Computed values

compound  symmetry  case  theory  remark  log₁₀ solubility of Ar (Ar/host atomic ratio) at 100 °C  log₁₀ solubility of Ar (Ar/host atomic ratio) at 400 °C  log₁₀ solubility of Ar (Ar/host atomic ratio) at 800 °C
Pt  Fm-3m  interstitial Ar, Ar takes a site of Pt and pushes that atom out, under 1 bar of Ar, if no compound forms  PBEsol on rescaled r²SCAN geometries  not checked against measurements; run without spin, though r2SCAN would give the crystal moments; the small cell strains the interstitial, raising its energy  -156.9  -89.6  -58.4
HfN  Fm$\bar{3}$m  interstitial Ar atom, Ar on the N site with that N pushed off-site, p(Ar) = 1 bar, provided no compound forms  RPBE on rescaled r²SCAN geometries  not checked against measurements; the small cell strains the interstitial, raising its energy  -191.6  -109.2  -71.0